Simulation summary

We ran GGA-PBEsol on ordered Ge₀.₄Si₀.₆ [C2/m, #12] (biaxial ε∥ = +2.4%, (001) plane) and found that its largest Si–ligand distance in the first coordination shell is 2.438 Å and its out-of-plane strain ε⊥ for the (001) orientation is -1.746 %.
When nickel monosilicide [Pmmn, #59] (uniaxial strain ∥ [001]: -3%) is calculated with r²SCAN, the largest Si–ligand distance in the first coordination shell is 2.632 Å and the strain averaged over the two transverse directions is 1.002 %.
When zinc blende aluminium nitride is calculated with GGA-PBEsol, the density is 3.245 g/cm^3, the average distance from each atom to its closest neighbor is 1.896 Å, the lattice parameter along the a axis is 4.378 Å and the min. NN distance for Al is 1.896 Å. Experimentally, it has a = 4.38 Å (zincblende, 298 K). Experimentally, AlN (wurtzite, P63mc) has a density of 3.26 g/cm³ (300 K).
We ran GGA-PBE on ordered Sc₀.₅Al₀.₅N [P4/mmm, #123] (biaxial ε∥ = -1.6%, (110) plane) and found that its volume per atom is 10.0 A^3/atom.
We ran r²SCAN on vanadium dihydride [Fm3̄m, #225] (at the lattice parameters of TiH₂) (remark: doubtful; without LO-TO splitting) and found that its top zone-centre optical mode is 1244 cm-1.
When wurtzite cadmium(II) sulfide [P6₃mc, #186] (biaxial ε∥ = +2%, (101̄0) plane) is calculated with vdW-DF-cx, the ΔE vs. the undeformed cell is 4.511 meV per atom and the average in-plane stress (σxx + σyy)/2 (tensile > 0) is 1.428 GPa.
When CuAu-ordered Al₀.₅Ga₀.₅N [P4̄m2, #115] (biaxial ε∥ = +1%, (001) plane) is calculated with PBEsol+D3, the calculated VBM–CBM gap is 2.86 eV.
When Al₂Cu [P3̄m1, #164] is calculated with r2SCAN+rVV10, the N(E) within ~0.2 eV of EF is 0.219 states/eV per atom and the average band velocity magnitude at EF is 10.85 10⁵ m/s.
When TiSiC₂ [R3m, #160] is calculated with TPSS, the volume per atom is 11.8 A^3/atom.
When SiSnGe2O8 [P2/m] is calculated with SevenNet-0 (machine-learned potential) (remark: without LO-TO splitting), the top zone-centre optical mode is 830 cm-1.
When NaMgBi [P4/nmm, #129] is calculated with GGA-PBEsol, the G_Hill is 14.09 GPa, the VRH Young's modulus is 35.78 GPa, the C11 is 59.89 GPa, the C12 is 6.66 GPa and the C13 is 13.59 GPa.
We ran GGA-PBEsol on Sr2ScNbO6 [Amm2] (+1.5% biaxial strain in the (010) plane) and found that its ΔE vs. the undeformed cell is 4.584 meV per atom and its average in-plane stress (σxx + σyy)/2 (tensile > 0) is 3.841 GPa.
When BaSrZrTiO₆ [P4/nmm, #129] is calculated with HSEsol (remark: doubtful: it includes the strain energy of another functional's geometry), the E − E(F4̄3m ordering) is -4.161 meV per atom.
When SnSeTe [P6₃mc, #186] (under 1.5 GPa pressure) is calculated with vdW-DF-C09, the N(E) within ~0.2 eV of EF is 0.614 states/eV per atom.
We ran GGA-PBE on TiHf₂Si₆ [C222, #21] and found that its formation energy from the elements is -0.50 eV atom⁻¹.
When a two-dimensional crystal of nickel(IV) oxide (both in-plane lattice constants changed by +1.5%) is calculated with PW91, the ionization potential is 8.15 eV.
We ran CHGNet 0.3.0 (machine-learned potential) on GeWO₅ [Pmma, #51] and found that its volume per atom is 11.4 A^3/atom.
We ran GGA-PBEsol on NiSi2 [P-3m1] (remark: doubtful) and found that its average band velocity magnitude at EF is 9.732 10⁵ m/s.
When In₅GaAs₆ [Cm, #8] (biaxial ε∥ = +1.2%, (001) plane) is calculated with HSE (remark: doubtful: the step to a band edge, which was taken from another method's bands, may not hold here), the calculated VBM–CBM gap is 0.18 eV.
When AgIn [P-3m1] (+2% biaxial strain in the (0001) plane) is calculated with r2SCAN+SOC (remark: doubtful: the k-mesh, or the interpolation on it, may be too coarse), the N(E) within ~0.2 eV of EF is 0.342 states/eV per atom and the average band velocity magnitude at EF is 9.922 10⁵ m/s.
When KLiH2O2 [C2] is calculated with PBE+D3(BJ) (remark: doubtful), the length of lattice vector c is 3.248 Å.
When Mg4CdZnAs4 [Pm] (-1% biaxial strain in the (100) plane) is calculated with GGA-PBEsol, the lattice parameter along the a axis is 6.660 Å, the unit-cell parameter b is 4.229 Å, the length of lattice vector c is 7.222 Å, the density is 4.692 g/cm^3, the average distance from each atom to its closest neighbor is 2.622 Å and the shortest Cd–neighbor distance in the first coordination shell is 2.664 Å.
When cubic perovskite lead titanium oxide (Pmmm initial structure) is calculated with r²SCAN, the relative energy vs. the P4mm polymorph is 21.85 meV per atom.
When RuCo5 [P2/m] (+1% uniaxial strain along [010]) is calculated with SevenNet-0 (machine-learned potential), the ΔE vs. the undeformed cell is 0.480 meV per atom and the σ_uniaxial (tensile > 0) is 1.330 GPa.